DFT results

Calculations on a surface Ti atom (bonded to 5 O, and to Cl of the adsorbate; 1.6 Å below the adsorbate-free surface's top heavy atom; one of 2 alike) beside intact adsorbed TiCl4 on hydroxylated anatase TiO2(001), with 4.7 terminal OH per nm² (coverage 0.78 per nm²) with PBEsol ΔSCF on r2SCAN+rVV10 geometries (remark: its lab check passed, but had no case like this; the real surface's full reconstruction is left out; its calibration, in a metal, may not carry over; a bond of the surface opens; less sure for a transition metal in a compound) yield a core-level Ti 2p3/2 binding energy (from the vacuum level of the adsorbate-free surface, calibrated to one measured line) of 462.89 eV.